Computed values

[r2SCAN] TaNb₂ intermetallic in Cmmm: width of hyperbolic range = 0.00 eV, mean interband ε2 from 800 to 2500 nm = 13
[r2SCAN] TlRa2LaCu2O7 in Pmm2: nearest neighbours (Cu–O) = 1.97 Å, nearest neighbours (Tl–O) = 2.11 Å, nearest neighbours (La–O) = 2.52 Å, nearest neighbours (Ra–O) = 2.71 Å
[r²SCAN+rVV10] C₁₅H₁₉AgBrN₃O in P1̄: electron density of states mass = 5.2 m_e, effective density of conduction states at 300 K = 3e+20 per cm³, distance to the next conduction band = 0.02 eV, hole mass = 7.8 m_e, hole density of states mass = 5.8 m_e, effective density of valence states at 300 K = 3.5e+20 per cm³
[r2SCAN] KSb₂O₄H₂Te₂ in R3̄: electron mass (in the ab plane) = 0.64 m_e, electron mass (along c) = 0.76 m_e
[r2SCAN] NbNi₆Zn₅ intermetallic in P2/m: states at the Fermi level per eV per atom of its element (Nb 4d) = 0.95, states at the Fermi level per eV per atom of its element (Ni 3d) = 0.49, states at the Fermi level per eV per atom of its element (Zn 3d) = 0.009
[r2SCAN] FeRhIr₃B₃ (iron rhodium iridium boride) in Pmmm: volume = 11.3 Å³/atom
[r²SCAN+rVV10 shifted to the HSE06 gap] CsYPuI₆ (cesium yttrium plutonium iodide) in P312: calculated onset above band gap = 0.03 eV, onset of direct absorption at 10 per μm = 1.52 eV, direct absorption at 589 nm = 3.6 per μm, efficiency of an ideal solar cell 0.5 μm thick by direct absorption = 25.6 %
[r2SCAN] CaSc₂SiN₄ in Cmcm: electron density of states mass = 0.53 m_e, effective density of conduction states at 300 K = 9.7e+18 per cm³, distance to the next conduction band = 0.48 eV, hole mass = 0.73 m_e, hole density of states mass = 0.82 m_e, effective density of valence states at 300 K = 1.9e+19 per cm³
[HSE06] Rb2NaCu2Cl6 in C2/m: calculated band gap = 0.05 eV
[r2SCAN] La₂Pt₄B (lanthanum platinum boride) in P2₁/m: mean Bader basin volume (La) = 20.7 Å³, mean Bader basin volume (Pt) = 23.4 Å³, mean Bader basin volume (B) = 7.0 Å³
[r2SCAN] Ca₃CoC₄ (calcium cobalt carbide) in C2/m: states at the Fermi level = 0.17 per eV per atom
[HSE06] C₇NBrF₄ in Pna2₁: calculated least direct gap = 4.21 eV, calculated band gap with spin-orbit coupling = 4.20 eV
[r2SCAN] P₄ON₆ in Pc: hole mass (along c) = 3.3 m_e, hole mass (along b) = 3.6 m_e
[r²SCAN + SOC] NaTl₂MnCl₆ (sodium thallium manganese chloride) in I4/m: magnetic anisotropy constant = 0.27 MJ/m³, magnetic anisotropy energy = 0.42 meV per magnetic atom, spin magnetisation = 0.19 T
[r2SCAN] antiferrodistortive strontium titanium trioxide: distance to the next valence band = 0.00 eV
[r2SCAN] InAlO3 in R-3: electrons per atom (filled shells, O 2p) = 5.0, band centre from the valence band top (filled shells, O 2p) = -2.08 eV